Calculated properties

With r²SCAN on r²SCAN+rVV10 geometries, we obtain for a C atom (in CH3; bonded to 3 H, and to Ir of the surface) of the adsorbed product of the step SiMe3* → SiMe2* + Me* (earlier: SiMe3(NMe2) dissociates at its bond to NMe2) on Ir(111) (clean surface) (surface coverage 0.98 nm⁻²) (remark: the product may have lower forms) a ground-state q_Bader(C) of -0.13 e, a Bader charge of C with the core hole (hole charge included) of -1.09 e and an increase in the adsorbate's Bader electron population with the core hole (an overestimate of the charge transfer) of 0.76. With ωB97M-V//ωB97X-D3(BJ), we obtain for gaseous AsFBr⁻ (anion of: bromofluoroarsenic) (remark: a ground state's spin is unsure) a spin multiplicity of the ground state of 1. With transition-state theory on r²SCAN+rVV10, we obtain for HfCl4 adsorbed on a full inhibitor layer of 3-hexyne (bound by hexyne + H* → C6H11*; 2.7 per nm²), less one molecule per cell, on amorphous MoO3, OH coverage 4.1 nm⁻² (native MoOx model) (1.46 nm² supercell) (remark: not checked against measurements; one patch of a glass that a learned potential made; with estimated vibrations) an Arrhenius activation energy of molecular desorption at 250 °C of 1.09 eV, a log10 of the prefactor of molecular desorption in s⁻¹ at 250 °C of 17.8, a log10[k_des,mol (s⁻¹)] at 150 °C of 4.8, a log10[k_des,mol (s⁻¹)] at 250 °C of 7.3 and a log10[k_des,mol (s⁻¹)] at 350 °C of 9.0. With DFT (r2SCAN), we obtain for the 10 O atoms (those within 4 Å of the defect) at an O vacancy (charge +2; the missing O was bonded to 1 In and 2 Ga; nearest metals In at 2.0 Å, Ga at 2.7 Å, Ga at 3.0 Å, Ga at 3.2 Å and Ga at 3.7 Å) in amorphous InGaZnO4 of low density (4.75 g/cm³) (remark: not checked against measurements; a learned potential made the glass; includes a lasting rearrangement of the glass; without the cell's charged background, about 0.2 eV higher per unit of positive charge) an initial-state contribution to the mean oxygen 1s binding-energy shift from the same atoms in the absence of the defect of -0.05 eV. With r²SCAN+rVV10, we obtain for the reaction NH2* + BuSH → SBu* + NH3 (BuSH = butanethiol) on monoclinic HfO2(001) (aminated, bridging NH2: 3.8 nm⁻², bridging OH: 3.8 nm⁻²) (1.06 nm² supercell) (remark: this method missed its lab check on barriers; the slab has a lower form) an activation energy Ea referenced to the adsorbed state of 0.46 eV and an apparent barrier (transition state vs. separated reactants) of -0.39 eV. With optB86b-vdW, we obtain for a 0°-aligned MoSe2 homobilayer with a lateral offset midway between those of AbA BcB and AbA CaC stacking (vertical pressure Pz = 2 GPa, site labels in bottom-up order, uppercase anions) (remark: not checked against measurements; sensitive to the choice of valence shells) a total energy (enthalpy under pressure) referenced to AbA BcB stacking of 30.17 meV per unit cell and a vertical separation between the closest atomic planes of neighboring layers of 3.066 Å. With r²SCAN+rVV10 on rev-vdW-DF2 geometries, we obtain for an ordered monolayer of the thiol C2H6S (R-SH → RS* + ½ H2, R = ethyl) on unmodified tungsten (110) (remark: this kind of calculation missed its lab check) an energetically most favorable coverage on a per-molecule basis (out of 3.54, 4.04 and 4.72) of 3.54 molecules/nm². With ωB97M-V/SMD//B3LYP-D4, we obtain for aqueous Si-O bond breaking by two HF etchant molecules in the Si(CH3)(OH)2-OSiH3 cluster model of low-k carbon-doped oxide (3 more waters included explicitly, 1 mol dm⁻³ etchant with its components already associated, proceeds associatively) (remark: this method missed its lab check) a ΔG of the reactant complex vs. separated reactants (25 °C) of 27.9 kJ mol⁻¹, a Gibbs free energy of the first transition state (Si-F bond formation) relative to the separated reactants at 25 °C of 68.1 kJ mol⁻¹, a Gibbs free energy at 25 °C of adduct intermediate Int1 referenced to the infinitely separated reactants of 54.4 kJ mol⁻¹, a Gibbs free energy of TS2 (3 H transfers) relative to the separated reactants at 25 °C of 62.1 kJ mol⁻¹, a Gibbs energy ΔG of the 2nd intermediate (addition complex) relative to the infinitely separated reactants at 25 °C of 46.0 kJ mol⁻¹ and a free energy of the product complex with respect to the isolated reactants at 25 °C of 12.3 kJ mol⁻¹. Calculations on the reaction [C5H9O2]* + HfCp(NMe2)3 → NMe2* + [C5H9O2]Hf(C5H5)(NMe2)2* (HfCp(NMe2)3 = (cyclopentadienyl)tris(dimethylamido)hafnium) at a full inhibitor layer of pivalic acid (bound by tBuCOOH → C5H9O2* + ½ H2; 3.4 per nm²) on bare Cu(111) slab (1.48 nm² supercell, gas pressure 10 Pa) with transition-state theory on r²SCAN+rVV10 (remark: not checked against measurements; a higher saddle may lie on the way; a surface atom is drawn up, over an unknown barrier; an unconfirmed saddle; with estimated vibrations) yield a log10 of the net turnover frequency in s⁻¹ at 150 °C, neglecting competing reactions of -22.9, a log10 of the net turnover frequency in s⁻¹ at 250 °C, neglecting competing reactions of -19.0 and a log10 of the net turnover frequency in s⁻¹ at 350 °C, neglecting competing reactions of -16.4. With DFT (r2SCAN), we obtain for a Cl–C defect pair (Cl_i–C_Si) in Si (charge state +1) (remark: such values missed their lab check; one k-point can split like atoms by about 0.3 eV; the frozen core may make Si's shifts 10 to 20% too large) an initial-state ΔEB(Si 2p), defective minus perfect crystal, for a single atom 3.3 Å from the defect centre (highest signed value of 3 site types there) of 0.97 eV, an initial-state Si 2p core-level shift ΔEB with respect to the perfect crystal for the atom at 3.4 Å from the defect centre of 0.43 eV, an initial-state Si 2p core-level shift ΔEB with respect to the perfect crystal for the atom at 3.6 Å from the defect centre of 0.32 eV, an initial-state Si 2p core-level shift ΔEB with respect to the perfect crystal for the atom at 3.7 Å from the defect centre of 0.32 eV, an initial-state Si 2p core-level shift ΔEB with respect to the perfect crystal for the atom at 3.8 Å from the defect centre of 0.43 eV and an initial-state Si 2p core-level shift ΔEB with respect to the perfect crystal for the atom at 3.9 Å from the defect centre of 0.33 eV. Calculations on the gas-phase reaction ZrCl3 → ZrCl2 + Cl with PBE0-D3(BJ) (remark: not checked against measurements; a ground state's spin is unsure) yield a molar enthalpy of reaction at 298 K of 507.2 kJ mol⁻¹ and a reaction entropy at 298 K and 1 bar of 133 J/(mol K). With DFT-PBEsol, we obtain for ZrO2 (polar orthorhombic, No. 29) doped with Ba and Ta on 3.12% and 6.25% of the cation sites respectively (fully relaxed, single Zr29Ta2BaO64 SQS) (remark: not checked against measurements) an a-axis length of 5.272 Å, a b-axis lattice parameter of 5.068 Å and a unit-cell parameter c of 5.089 Å. Calculations on Al incorporated on the Sr sublattice (AlSr) in cubic SrTiO3 (space group #221) with DD-RSH-CAM (remark: this method missed its lab check on levels) yield a zero-phonon line for hole capture in charge state 0 of 3.91 eV, a lattice relaxation energy for hole capture by the 0 charge state of 1.15 eV, an average phonon energy for hole capture in charge state 0 of 82 meV, a S (Huang–Rhys, lower bound) for h⁺ capture at q = 0 of 14.1, a classical barrier height Eb for nonradiative h⁺ capture at q = 0 of 1.65 eV and a free-to-bound emission peak (radiative hole capture, initial q = 0) of 2.75 eV. Calculations on surface decomposition of Mo(OH)Cl4* to MoOCl4* + H* on the Si termination of tetragonal-phase MoSi2(112) with rev-vdW-DF2 (remark: this method missed its lab check) yield an Ea from the adsorbed reactant of 1.24 eV. With DFT-PBEsol, we obtain for Fe (space group #229) (sheared along [-1-11] on (112), cell otherwise free to relax) a smallest iron–iron separation at maximum stress between atoms that were neighbours at zero strain of 2.38 Å and a largest separation of initially neighboring iron atoms at the highest stress reached of 3.11 Å. With PBE0-D3(BJ)//ωB97X-D3(BJ), we obtain for the gas-phase dissociative electron attachment e⁻ + Nb(NtBu)Br → NbBr⁻ + NtBu (remark: not checked against measurements; a ground state's spin is unsure) a thermodynamic threshold energy at 0 K of 4.07 eV.